DFT results

Formula & Space group & Theory & Remark & Result \\
\hline
AgBi$_{2}$Se$_{4}$ & No. 12 & r2SCAN+rVV10 & - & C11 66.4 GPa; C12 37.1 GPa; C13 33.8 GPa; C22 88.6 GPa; C23 32.3 GPa; C33 44.2 GPa \\
CaInSn$_{2}$ & No. 123 & DFT (r2SCAN) & - & formation energy from the elements -0.38 eV atom⁻¹ \\
ZrNbAs & No. 59 & DFT (r2SCAN) & - & zirconium 4d occupation number per atom 3.2; occupied Zr 4d band centre relative to E$_{F}$ -2.46 eV; niobium 4d occupation number per atom 4.3; occupied Nb 4d band centre relative to E$_{F}$ -2.58 eV; arsenic 4s occupation number per atom 1.4; occupied As 4s band centre relative to E$_{F}$ -12.32 eV \\
Hf2Fe9Al8 & R-3m & DFT (r2SCAN) & - & Hf 5d projected DOS at the Fermi level (states/eV per Hf atom) 0.32; Fe 3d projected DOS at the Fermi level (states/eV per Fe atom) 0.47; Al 3p projected DOS at the Fermi level (states/eV per Al atom) 0.18 \\
Cs2TlIrI6 & Fm-3m & r2SCAN+rVV10 & - & formation energy from the elements -0.90 eV atom⁻¹ \\
SrTi(PO4)2 & C2/m & DFT (r2SCAN) & - & compression modulus 76 GPa \\
La$_{2}$Ru$_{2}$Ga & No. 64 & DFT (r2SCAN) & - & Ru quadrupolar coupling magnitude 169 MHz; highest Ru NQR frequency 49.1 MHz; principal component of the electric field gradient at the gallium site -12.3 ×10²¹ V/m²; quadrupole asymmetry parameter for gallium 0.99; Ga quadrupolar coupling magnitude 50.8 MHz; highest Ga NQR frequency 29.3 MHz \\
Pb3Sn2GeTe6 & C2/m & r2SCAN+rVV10 & - & average Bader charge of Pb 0.72 e; average Bader charge of Sn 0.72 e; average Bader charge of Ge 0.50 e; average Bader charge of Te -0.68 e \\
In$_{2}$Zr$_{3}$OF$_{12}$ & No. 166 & r2SCAN with spin–orbit coupling & - & valence-band spin-splitting energy 0.00 meV; VB spin-splitting coefficient α 0.00 eV Å; conduction-band spin splitting Δ$_{c}$ 0.00 meV; SOC-induced spin-splitting parameter α (conduction band) 0.00 eV Å \\
Ba$_{3}$MgPu$_{2}$O$_{9}$ & No. 164 & DFT (r2SCAN) & - & cell volume per atom 15.3 Å^3/atom \\
TbHoN$_{2}$ & No. 166 & r2SCAN shifted to the HSE06 gap & 4f levels left out & calculated absorption edge offset above E$_{g}$ 0.42 eV; direct-transition absorption onset at α = 10 × 10⁴ cm⁻¹ 1.33 eV; absorption coefficient at 589 nm from direct transitions 22 per μm; ideal PCE at 0.5 μm absorber thickness (direct transitions only) 18.7 % \\
C$_{8}$H$_{14}$N$_{4}$O$_{4}$S$_{2}$Zn & No. 15 & r2SCAN+rVV10 & - & hull distance 155 meV/atom; cohesion energy 4.44 eV atom⁻¹; calculated density 1.70 g/cm^3 \\